r²SCAN+rVV10 predicts that Au2AgGe (Amm2) has an electronic density of states near the Fermi level (within about 0.2 eV) of 0.332 states/eV per atom. PBE gives AuNiSb2 (P-3m1) an electronic density of states near the Fermi level (within about 0.2 eV) of 0.437 states/eV per atom and an average Fermi velocity of 6.768 10⁵ m/s. AM05 predicts that tantalum nitride (P63/mmc) has an electronic density of states near the Fermi level (within about 0.2 eV) of 0.168 states/eV per atom and an average Fermi velocity of 4.477 10⁵ m/s. PBE gives Zr2InS3 (P-3m1) (under biaxial strain of +0.8% in the (10-10) plane) an electronic density of states near the Fermi level (within about 0.2 eV) of 0.480 states/eV per atom, a total energy per atom referenced to zero strain of 0.651 meV/atom and an average in-plane normal stress (+ tensile, − compressive) of 0.615 GPa. r²SCAN+D3(BJ) gives Ag2CdTl (Pmm2) an electronic density of states near the Fermi level (within about 0.2 eV) of 0.291 states/eV per atom and an average Fermi velocity of 10.55 10⁵ m/s. rSCAN gives hexagonal close-packed ruthenium (under biaxial strain of -2.4% in the (10-10) plane) an electronic density of states near the Fermi level (within about 0.2 eV) of 0.762 states/eV per atom and an average Fermi velocity of 7.120 10⁵ m/s. GFN1-xTB (tight binding) gives Si2CGe (Pmm2) (+2.25% shear strain between [100] and [001]) an electronic density of states near the Fermi level (within about 0.2 eV) of 0.108 states/eV per atom, a total energy per atom referenced to zero strain of 1.726 meV/atom and a shear stress τ of 1.474 GPa. WC+SOC gives PdAl2 (Fm-3m) an electronic density of states near the Fermi level (within about 0.2 eV) of 0.380 states/eV per atom and an average Fermi velocity of 10.50 10⁵ m/s. r2SCAN gives Sb4Bi3Br3 (C2/m) (at 1 gigapascals) (remark: doubtful) an electronic density of states near the Fermi level (within about 0.2 eV) of 0.414 states/eV per atom. rSCAN predicts that Ga2B2N3Sb (Amm2) (cell parameters taken from Al2B2N3Sb) has an electronic density of states near the Fermi level (within about 0.2 eV) of 0.204 states/eV per atom. LDA predicts that GeSi5C2 (Pmm2) (+1% biaxial strain in the (001) plane, other dimensions held) has an electronic density of states near the Fermi level (within about 0.2 eV) of 0.067 states/eV per atom. rSCAN predicts that TaHf5 (P-62m) has an electronic density of states near the Fermi level (within about 0.2 eV) of 1.019 states/eV per atom.